First-principles data

DFT (r2SCAN) run on In7AgBa2 [P-4m2], neutral In vacancy (VIn) (site 4 of 5), 30-atom supercell (remark: doubtful: a label or description may not fit the structure that was computed) finished: mean density of states in a window of roughly ±0.4 eV centred on E_F = 0.407 states/eV per atom
DFT (r2SCAN) run on Nb6FeAs2 [P-62m], (10-10) surface, 6.1 Å film finished: average nearest-neighbour interatomic distance = 2.586 Å, film thickness (nucleus to nucleus) = 4.257 Å, smallest interatomic separation = 2.400 Å
r2SCAN+rVV10 run on Sr3Ga3Ge2TaO14 [P321], Si substitutional on Ga (SiGa), substituted fraction x = 1/6 finished: calculated maximum bandgap in the neighbourhood of the Fermi energy = 4.240 eV, calculated energy separation between the highest filled and lowest empty states = 0.000 eV
hybrid DFT (HSE06) run on SnIr2U2 [P4/mbm] finished: mean density of states in a window of roughly ±0.4 eV centred on E_F = 0.558 states/eV per atom, near-E_F spin polarization = 23.89 %, maximum local spin moment = 1.901 μ_B
HSEsol run on Ga4CuNi2Y(11-20) [R-3m], 4.1 Å thick film finished: work function = 4.47 eV
vdW-DF2 run on SnGa3Zn4La2 [P-4m2] finished: mean density of states in a window of roughly ±0.4 eV centred on E_F = 0.309 states/eV per atom
DFT (r2SCAN) run on Ni2PdCo(110) [P4/mmm], 5.4 Å thick film finished: total magnetic moment per atom = 1.00 μB per atom
r2SCAN+rVV10 run on IrTiGe(010) [Pnma], 3.9 Å thick film (remark: doubtful: it includes the strain energy of another functional's geometry) finished: surface energy σ = 2.05 J m-2
DFT (PBEsol) run on Nb2Ta2C3, (11-20) film, thickness: approx. 8 Å, indexing: ordered cell, substitution: W for outermost Ta finished: average nearest-neighbour interatomic distance = 2.083 Å, vertical distance between the top and bottom atoms = 6.288 Å, nearest-neighbor distance between a substituted site and the rest of the film = 1.971 Å
rVV10 run on ordered Zr0.75Ti0.25Te2 [C2/m], neutral Te vacancy (VTe) (site 1 of 4), 24-atom supercell finished: mean density of states in a window of roughly ±0.4 eV centred on E_F = 0.572 states/eV per atom
DFT (r2SCAN) run on AuPt12Mg3 [P4/mmm], Zn substitutional on Mg (ZnMg) (site 1 of 2), substituted fraction x = 1/6 finished: mean density of states in a window of roughly ±0.4 eV centred on E_F = 0.766 states/eV per atom
DFT (PBEsol) run on α-chromium, Co at a substitutional site (CoCr), 6.25% Co doping (remark: doubtful) finished: lattice parameter a = 2.816 Å, mean dopant-site bond length (CN = 8) = 2.454 Å, ΔV/V (per-atom volumes) = 0.096 %
WC run on AlTa4Si [P4/mcc], neutral Si vacancy (VSi), 24-atom supercell finished: mean density of states in a window of roughly ±0.4 eV centred on E_F = 0.642 states/eV per atom
DFT (r2SCAN) run on LaSrO4(010) [Cm], 10.1 Å thick film finished: work function = 4.43 eV
DFT (PBEsol) run on Al5Mg7Sr [Cm], neutral interstitial He (He_i), 26-atom supercell finished: mean density of states in a window of roughly ±0.4 eV centred on E_F = 0.390 states/eV per atom
PET-OMAD-S (machine-learned potential) run on CuSrS2 [Cmcm] finished: V/N = 22.2 Å³/atom
DFT (LDA) run on VNbTi(110) [P4/nmm], 8.9 Å thick film finished: mean density of states in a window of roughly ±0.2 eV centred on E_F = 1.514 states/eV per atom
DFT (r2SCAN) run on ordered AlP0.5Sb0.5 [R3m], neutral Al-on-Sb antisite (AlSb) (site 1 of 2), 72-atom supercell finished: mean outward relaxation of the nearest neighbours around the defect = -0.083 Å, maximum displacement of a host atom from its unrelaxed position = 0.180 Å
hybrid DFT (HSE06) run on MnRh2TeO8 [P2/m], neutral Rh vacancy, 24-atom cell, from the pure elements (remark: doubtful: it includes the strain energy of another functional's geometry) finished: E_f = 5.50 eV
DFT (r2SCAN) run on Sn5Pt5Nb4 [P1], Ni substitutional on Pt (NiPt) (7-fold site), substituted fraction x = 1/10 finished: lattice parameter a = 6.219 Å, lattice constant b = 7.577 Å, c = 7.609 Å, mean dopant-site bond length (CN = 7) = 2.573 Å, ΔV/V (per-atom volumes) = -1.355 %
vdW-DF-cx run on Ti6InGaSe [F-43m] (remark: doubtful: it includes the strain energy of another functional's geometry) finished: heat of formation = -0.33 eV per atom
PET-MAD-S 1.6 (machine-learned potential) run on Ag4Sn2Se5 [R-3m], (10-11) surface, 7.2 Å film finished: surface energy σ = 0.18 J m-2
optB86b-vdW run on Rh3Zr2Hf, (001) film, thickness: approx. 15 Å, indexing: ordered cell, substitution: Ir for outermost Rh finished: work function = 3.99 eV
DFT (r2SCAN) run on CoZrGe(100) [P4/nmm], 9.5 Å thick film finished: average nearest-neighbour interatomic distance = 2.444 Å, film thickness (nucleus to nucleus) = 7.975 Å, smallest interatomic separation = 2.310 Å
r2SCAN+D4 run on AlGa3PAs3(11-20) [P3m1], 7.9 Å thick film finished: IP = 5.60 eV
DFT (r2SCAN) run on AgAu2(100) [Cmcm], 8.2 Å thick film finished: mean density of states in a window of roughly ±0.2 eV centred on E_F = 0.292 states/eV per atom
hybrid DFT (HSE06) run on TlCsTeSe2(010) [C2/m], 8.1 Å thick film finished: calculated energy band gap = 0.59 eV
DFT (PBEsol) run on ordered GaP0.5As0.5(110) [Pca21], 9.6 Å thick film finished: electron affinity (EA) = 4.26 eV
DFT (r2SCAN) run on Cu2Ta(11-20) [P6/mmm], 4.2 Å thick film finished: average nearest-neighbour interatomic distance = 2.604 Å, film thickness (nucleus to nucleus) = 2.572 Å, smallest interatomic separation = 2.604 Å
DFT (LDA) run on Co4AgSe8 [I-4m2], neutral Se vacancy (3-fold site), 26-atom cell, from the pure elements (remark: doubtful: it includes the strain energy of another functional's geometry) finished: E_f = 2.00 eV
DFT (r2SCAN) run on alpha-mercury sulfide, Mo substitutional on Hg (MoHg), substituted fraction x = 1/12 (remark: doubtful: the moment doesn't fit the electron count, so bands are partly filled on this k-mesh) finished: total magnetization of the cell = 2.222 μ_B, maximum local spin moment = 1.815 μ_B
DFT (r2SCAN) run on SrSiV2O8 [P-3], neutral interstitial Cu (Cu_i), 36-atom supercell finished: maximum displacement of a host atom from its unrelaxed position = 0.440 Å